Computed values

Within SG4, the anti-CdCl2-type Y2C (11-20) surface (10.7 Å film) (remark: doubtful: it includes the strain energy of another functional's geometry) is found to have a surface energy of 1.39 J/m2.
Within LDA, Li2TlCl3 (Immm, No. 71) (remark: doubtful: it includes the strain energy of another functional's geometry) is found to have an energy of formation of -1.65 eV/atom.
Within PBEsol, Mo8Rh4Al3Ni (I4/mmm) is found to have a longitudinal speed of sound in a polycrystal of 6.330 km/s, a transverse speed of sound in a polycrystal of 3.352 km/s and an elastic Debye temperature of 458.9 K.
Si replacing Bi in BiRhF6 (R-3, No. 148) (1 in 4) was studied in MS-B86bl, where its net spin moment of the cell equals 1 μB and its largest spin moment on one atom equals 0.297 μB.
Within HSE06, Cd replacing Ti in geikielite (MgTiO3) (R-3, No. 148) (7.14% Cd) is found to have a calculated widest gap near the Fermi level of 3.341 eV, a calculated gap between filled and empty levels of 1.739 eV, a net spin moment of the cell of 2 μB and a largest spin moment on one atom of 0.442 μB. When undoped MgTiO3 (R-3) is measured, the band gap is 3.7 eV (298 K).
A neutral B interstitial defect in Ba2Pt3ZnSi4 (P-4m2, No. 115) (30-atom cell) was studied in r2SCAN, where its density of states within about 0.4 eV of the Fermi level equals 0.409 states/eV per atom.
BaCo2Ge2 (I4/mmm) was studied in LDA, where its density of states within about 0.2 eV of the Fermi level equals 0.391 states/eV per atom.
HfNb2AlC2 (P63/mmc) was studied in r2SCAN, where its energy of formation equals -0.80 eV/atom.